Computed values

| Formula | Symmetry | Case | Theory | Result |
|---|---|---|---|---|
| Ta3Ge (tantalum germanide) | P4_2/n, no. 86 | (001) facet, Ge (out of TaGe) termination above Ta (out of TaGe) and Ta | DFT-r2SCAN | WF 4.41 eV |
| α-quartz silica | - | oxygen-site nitrogen (N_O) | DFT-HSE06 | transition level ε(+/0) measured from the VBM 1.31 eV; transition level ε(+/0) measured down from the CBM 6.50 eV; transition level ε(0/-) measured from the VBM 3.75 eV; transition level ε(0/-) measured down from the CBM 4.06 eV |
| LiB13C2 | Imma, no. 74 | (110) facet, B termination above C, from the bulk band edges | DFT-HSE06 | ionization energy 6.12 eV |
| La4C2S | R-3m, no. 166 | - | r²SCAN+rVV10 | monolayer thickness between outermost atomic centers 9.54 Å; lattice strain on going from bulk to free-standing monolayer 0.2 %; stacking period per layer in the parent crystal 13.79 Å; minimum interatomic separation between neighbouring layers 4.73 Å |